{"compound": "cluster of 3 Zn atoms on Mo(110) precovered with 0.5 ML of O at threefold sites in a (2×1) pattern", "system": "most favorable adsorption geometry found, cluster unreacted with the surface", "method": "DFT (PBEsol)", "remark": "the same calculation in r2SCAN+rVV10 missed its lab check", "binding energy per atom against isolated adatoms (positive if bound) [eV]": 0.24, "energy to detach one atom as an isolated adatom [eV]": 0.37, "energy per atom relative to the bulk metal [eV]": 0.30, "binding energy per atom against free atoms (positive if bound) [eV]": 1.28}
{"compound": "Sb_4 cluster adsorbed on Ir(111)", "system": "most favorable adsorption geometry found, cluster unreacted with the surface", "method": "r2SCAN+rVV10", "remark": "this method missed its lab check", "binding energy per atom against isolated adatoms (positive if bound) [eV]": -0.14, "energy to detach one atom as an isolated adatom [eV]": -0.29, "binding energy per atom against free atoms (positive if bound) [eV]": 4.68, "energy to split into adsorbed clusters of 2 and 2 atoms [eV]": -0.38}
{"compound": "Zn_4 cluster on monolayer WS2", "system": "most favorable adsorption geometry found, cluster unreacted with the surface", "method": "r2SCAN+rVV10", "remark": "this method missed its lab check", "binding energy per atom against isolated adatoms (positive if bound) [eV]": 0.33, "energy to detach one atom as an isolated adatom [eV]": 0.53, "energy per atom relative to the bulk metal [eV]": 1.19, "binding energy per atom against free atoms (positive if bound) [eV]": 0.49, "energy to split into adsorbed clusters of 2 and 2 atoms [eV]": 0.90}
{"compound": "2-atom magnesium cluster supported on monolayer SnS2 in the 1T phase", "system": "minimum-energy geometry found, adsorbate–surface reaction allowed", "method": "HSE06+D3(BJ)//r2SCAN+rVV10", "remark": "the same calculation in r2SCAN+rVV10 missed its lab check; it reacts with the surface, and a lower structure may well be missing", "binding energy per atom against isolated adatoms (positive if bound) [eV]": 0.20, "binding energy per atom against free atoms (positive if bound) [eV]": 2.57}
{"compound": "Ti_5 on clean monoclinic HfO2(-111)", "system": "most favorable adsorption geometry found, cluster unreacted with the surface", "method": "rev-vdW-DF2", "remark": "the same calculation in r2SCAN+rVV10 missed its lab check; rests on an intact structure that is metastable against reacting with the surface", "binding energy per atom against isolated adatoms (positive if bound) [eV]": 1.25, "energy to detach one atom as an isolated adatom [eV]": 1.45, "energy to split into adsorbed clusters of 3 and 2 atoms [eV]": 1.79}
{"compound": "adsorbed zinc cluster of 4 atoms on graphene", "system": "most favorable adsorption geometry found, cluster unreacted with the surface", "method": "DFT (PBEsol)", "remark": "the same calculation in r2SCAN+rVV10 missed its lab check", "binding energy per atom against isolated adatoms (positive if bound) [eV]": 0.37, "energy to detach one atom as an isolated adatom [eV]": 0.91, "energy per atom relative to the bulk metal [eV]": 1.16, "binding energy per atom against free atoms (positive if bound) [eV]": 0.42, "energy to split into adsorbed clusters of 2 and 2 atoms [eV]": 1.23}
{"compound": "In_3 cluster on α-cristobalite SiO2(101) (2.4 OSiMe3/nm², 2.4 OH/nm²)", "system": "most favorable adsorption geometry found, cluster unreacted with the surface", "method": "rev-vdW-DF2", "remark": "the same calculation in r2SCAN+rVV10 missed its lab check; an atom lies within the surface; may include a change of the surface itself", "binding energy per atom against isolated adatoms (positive if bound) [eV]": 0.60, "energy to detach one atom as an isolated adatom [eV]": 1.12}
{"compound": "Co_5 cluster on the clean IrO2(110) surface", "system": "most favorable adsorption geometry found, cluster unreacted with the surface", "method": "RPBE", "remark": "the same calculation in r2SCAN+rVV10 missed its lab check; may include a change of the surface itself; the thin slab distorts", "binding energy per atom against isolated adatoms (positive if bound) [eV]": 0.54, "energy to detach one atom as an isolated adatom [eV]": 0.62}
{"compound": "a 3-atom Mo cluster on W(110), with half a layer of O in threefold hollows (2×1)", "system": "lowest form found, including any reaction with the surface", "method": "DFT (PBEsol)", "remark": "the same calculation in r2SCAN+rVV10 missed its lab check; it reacts with the surface, and a lower structure may well be missing", "binding energy per atom against isolated adatoms (positive if bound) [eV]": 1.24}
{"compound": "Ti_3 cluster adsorbed on Pt(111)", "system": "most favorable adsorption geometry found, cluster unreacted with the surface", "method": "RPBE", "remark": "the same calculation in r2SCAN+rVV10 missed its lab check; rests on an intact structure that is metastable against reacting with the surface", "binding energy per atom against isolated adatoms (positive if bound) [eV]": -0.61, "energy per atom relative to the bulk metal [eV]": -0.90, "binding energy per atom against free atoms (positive if bound) [eV]": 5.71}
{"compound": "3-atom Bi cluster on bare C54 TiSi2, (001) face", "system": "minimum-energy geometry found, adsorbate–surface reaction allowed", "method": "RPBE", "remark": "the same calculation in r2SCAN+rVV10 missed its lab check; it reacts with the surface, and a lower structure may well be missing; the thin slab distorts; the surface is metastable, as it has a lower form", "binding energy per atom against isolated adatoms (positive if bound) [eV]": -0.23, "binding energy per atom against free atoms (positive if bound) [eV]": 2.77}
{"compound": "a 2-atom W cluster on bare RuAl(110)", "system": "lowest form found, unreacted with the surface", "method": "r2SCAN+rVV10", "remark": "this method missed its lab check; the program warned about an electronic state; the slab's magnetism may be an artefact", "binding energy per atom against isolated adatoms (positive if bound) [eV]": 0.16, "energy to detach one atom as an isolated adatom [eV]": 0.32, "energy per atom relative to the bulk metal [eV]": 1.94, "binding energy per atom against free atoms (positive if bound) [eV]": 6.41}
{"compound": "a 4-atom Zn cluster on bare MgO(100)", "system": "lowest form found, unreacted with the surface", "method": "HSE06+D3(BJ)//r2SCAN+rVV10", "remark": "the same calculation in r2SCAN+rVV10 missed its lab check", "binding energy per atom against isolated adatoms (positive if bound) [eV]": 0.22, "binding energy per atom against free atoms (positive if bound) [eV]": 0.54, "energy to split into adsorbed clusters of 2 and 2 atoms [eV]": 0.74}
{"compound": "Mg_3 cluster adsorbed on Al(111)", "system": "most favorable adsorption geometry found, cluster unreacted with the surface", "method": "RPBE", "remark": "the same calculation in r2SCAN+rVV10 missed its lab check; a much lower form may have been missed; the program warned about an electronic state", "binding energy per atom against isolated adatoms (positive if bound) [eV]": 0.22, "energy to detach one atom as an isolated adatom [eV]": 0.39, "energy per atom relative to the bulk metal [eV]": 0.30, "binding energy per atom against free atoms (positive if bound) [eV]": 1.03}
{"compound": "Fe_4 on clean W-terminated WC(0001)", "system": "most favorable adsorption geometry found, cluster unreacted with the surface", "method": "r2SCAN+rVV10", "remark": "this method missed its lab check", "binding energy per atom against isolated adatoms (positive if bound) [eV]": 0.19, "energy to detach one atom as an isolated adatom [eV]": 0.26, "energy per atom relative to the bulk metal [eV]": 0.39, "binding energy per atom against free atoms (positive if bound) [eV]": 4.50, "energy to split into adsorbed clusters of 2 and 2 atoms [eV]": 0.59}
{"compound": "3-atom Zn cluster on bare NiSi(010), in the setting Pnma, whose b is the shortest axis", "system": "minimum-energy geometry found, adsorbate–surface reaction allowed", "method": "r2SCAN+rVV10", "remark": "this method missed its lab check; may include a change of the surface itself; it reacts with the surface, and a lower structure may well be missing; the thin slab distorts; the surface is metastable, as it has a lower form", "binding energy per atom against isolated adatoms (positive if bound) [eV]": -0.03, "energy per atom relative to the bulk metal [eV]": -0.36, "binding energy per atom against free atoms (positive if bound) [eV]": 2.04}
{"compound": "a 2-atom Zn cluster on monolayer h-BN", "system": "lowest form found, unreacted with the surface", "method": "r2SCAN+rVV10", "remark": "this method missed its lab check", "binding energy per atom against isolated adatoms (positive if bound) [eV]": 0.05, "energy to detach one atom as an isolated adatom [eV]": 0.09, "energy per atom relative to the bulk metal [eV]": 1.50, "binding energy per atom against free atoms (positive if bound) [eV]": 0.19}
{"compound": "Sn_2 cluster on the clean TiC(100) surface", "system": "most favorable adsorption geometry found, cluster unreacted with the surface", "method": "RPBE", "remark": "the same calculation in r2SCAN+rVV10 missed its lab check", "binding energy per atom against isolated adatoms (positive if bound) [eV]": 0.59, "energy to detach one atom as an isolated adatom [eV]": 1.19, "binding energy per atom against free atoms (positive if bound) [eV]": 2.75}
{"compound": "a 2-atom Zn cluster on hydroxylated α-Al2O3(0001), with 15.3 bridging OH per nm²", "system": "lowest form found, unreacted with the surface", "method": "HSE06+D3(BJ)//r2SCAN+rVV10", "remark": "the same calculation in r2SCAN+rVV10 missed its lab check", "binding energy per atom against isolated adatoms (positive if bound) [eV]": 0.02, "energy to detach one atom as an isolated adatom [eV]": 0.04, "binding energy per atom against free atoms (positive if bound) [eV]": 0.38}
{"compound": "Ti_4 cluster adsorbed on Rh(111)", "system": "most favorable adsorption geometry found, cluster unreacted with the surface", "method": "DFT (PBEsol)", "remark": "the same calculation in r2SCAN+rVV10 missed its lab check", "binding energy per atom against isolated adatoms (positive if bound) [eV]": -0.30, "energy to detach one atom as an isolated adatom [eV]": -0.49, "energy per atom relative to the bulk metal [eV]": -0.97, "binding energy per atom against free atoms (positive if bound) [eV]": 6.79}
{"compound": "Bi 2-mer on Si(111) with a complete CH3 termination of one CH3 on every top Si atom", "system": "most favorable adsorption geometry found, cluster unreacted with the surface", "method": "rev-vdW-DF2", "remark": "the same calculation in r2SCAN+rVV10 missed its lab check", "binding energy per atom against isolated adatoms (positive if bound) [eV]": 1.44, "energy to detach one atom as an isolated adatom [eV]": 2.88, "binding energy per atom against free atoms (positive if bound) [eV]": 1.60}
{"compound": "Pd_2 cluster on uncovered β-Si3N4(0001)", "system": "most favorable adsorption geometry found, cluster unreacted with the surface", "method": "HSE06+D3(BJ)//r2SCAN+rVV10", "remark": "the same calculation in r2SCAN+rVV10 missed its lab check; the surface is metastable, as it has a lower form", "binding energy per atom against isolated adatoms (positive if bound) [eV]": 0.06, "energy to detach one atom as an isolated adatom [eV]": 0.13, "binding energy per atom against free atoms (positive if bound) [eV]": 3.82}
{"compound": "Ru_2 supported on non-terminated Ge(100) with a p(2×2) buckled-dimer structure", "system": "minimum-energy geometry found, adsorbate–surface reaction allowed", "method": "DFT (PBEsol)", "remark": "the same calculation in r2SCAN+rVV10 missed its lab check; an atom lies within the surface; the lowest form lies wholly beneath the top layer; it reacts with the surface, and a lower structure may well be missing", "binding energy per atom against isolated adatoms (positive if bound) [eV]": -0.67, "energy per atom relative to the bulk metal [eV]": 0.69, "binding energy per atom against free atoms (positive if bound) [eV]": 7.08}
{"compound": "3-atom magnesium cluster supported on monolayer HfS2 in the 1T phase", "system": "most favorable adsorption geometry found, cluster unreacted with the surface", "method": "rev-vdW-DF2", "remark": "the same calculation in r2SCAN+rVV10 missed its lab check", "binding energy per atom against isolated adatoms (positive if bound) [eV]": -0.14, "energy to detach one atom as an isolated adatom [eV]": -0.10, "energy per atom relative to the bulk metal [eV]": 0.17, "binding energy per atom against free atoms (positive if bound) [eV]": 1.20}
{"compound": "Ti_2 cluster on monolayer MoS2", "system": "most favorable adsorption geometry found, cluster unreacted with the surface", "method": "HSE06+D3(BJ)//r2SCAN+rVV10", "remark": "the same calculation in r2SCAN+rVV10 missed its lab check; the intact adatom is only metastable; rests on an intact structure that is metastable against reacting with the surface", "binding energy per atom against isolated adatoms (positive if bound) [eV]": 0.44, "energy to detach one atom as an isolated adatom [eV]": 0.87}
{"compound": "Nb_4 on β-Mo2N-structured tetragonal W2N(001), bare surface", "system": "most favorable adsorption geometry found, cluster unreacted with the surface", "method": "DFT (PBEsol)", "remark": "the same calculation in r2SCAN+rVV10 missed its lab check; rests on an intact structure that is metastable against reacting with the surface; the surface is metastable, as it has a lower form", "binding energy per atom against isolated adatoms (positive if bound) [eV]": 0.70, "energy to detach one atom as an isolated adatom [eV]": 1.39, "energy per atom relative to the bulk metal [eV]": 0.60, "energy to split into adsorbed clusters of 2 and 2 atoms [eV]": 1.79}
{"compound": "a 2-atom Rh cluster on bare hexagonal La2O3(0001)", "system": "lowest form found, unreacted with the surface", "method": "r2SCAN+rVV10", "remark": "this method missed its lab check", "binding energy per atom against isolated adatoms (positive if bound) [eV]": 0.47, "energy to detach one atom as an isolated adatom [eV]": 0.93, "energy per atom relative to the bulk metal [eV]": 2.91, "binding energy per atom against free atoms (positive if bound) [eV]": 2.88}
{"compound": "6-atom Mn cluster on Ru(0001) covered by a full monolayer of H in fcc hollow sites", "system": "most favorable adsorption geometry found, cluster unreacted with the surface", "method": "RPBE", "remark": "the same calculation in r2SCAN+rVV10 missed its lab check; a larger cell may hold a lower, longer shape; rests on an intact structure that is metastable against reacting with the surface", "binding energy per atom against isolated adatoms (positive if bound) [eV]": 0.43, "binding energy per atom against free atoms (positive if bound) [eV]": 2.46, "energy to split into adsorbed clusters of 4 and 2 atoms [eV]": 0.74, "energy to split into adsorbed clusters of 3 and 3 atoms [eV]": 0.56}
{"compound": "a 6-atom Zn cluster on bare β-Mo2N(001)", "system": "lowest form found, unreacted with the surface", "method": "r2SCAN+rVV10", "remark": "this method missed its lab check; the slab's magnetism may be an artefact", "binding energy per atom against isolated adatoms (positive if bound) [eV]": 0.16, "energy to detach one atom as an isolated adatom [eV]": 0.12, "energy per atom relative to the bulk metal [eV]": -0.27, "binding energy per atom against free atoms (positive if bound) [eV]": 1.96, "energy to split into adsorbed clusters of 4 and 2 atoms [eV]": 0.92, "energy to split into adsorbed clusters of 3 and 3 atoms [eV]": 0.90}
{"compound": "Nb_3 cluster on the clean GaN(10-10) surface", "system": "most favorable adsorption geometry found, cluster unreacted with the surface", "method": "rev-vdW-DF2", "remark": "the same calculation in r2SCAN+rVV10 missed its lab check; the intact adatom is only metastable; the flat form isn't level", "binding energy per atom against isolated adatoms (positive if bound) [eV]": 0.24}
{"compound": "Bi_4 cluster on H-terminated 4H-SiC(0001) (one H per top-layer Si atom)", "system": "most favorable adsorption geometry found, cluster unreacted with the surface", "method": "r2SCAN+rVV10", "remark": "this method missed its lab check; rests on an intact structure that is metastable against reacting with the surface", "binding energy per atom against isolated adatoms (positive if bound) [eV]": 1.91, "energy to detach one atom as an isolated adatom [eV]": 3.32}
{"compound": "a 2-atom Ru cluster on monolayer MoTe2", "system": "lowest form found, unreacted with the surface", "method": "rev-vdW-DF2", "remark": "the same calculation in r2SCAN+rVV10 missed its lab check; an atom lies within the surface; includes the cost of raising sunken adatoms to the surface; rests on an intact structure that is metastable against reacting with the surface; a cluster changed between flat and heaped in this method; the flat form isn't level", "binding energy per atom against isolated adatoms (positive if bound) [eV]": -1.25, "energy to detach one atom as an isolated adatom [eV]": -2.51}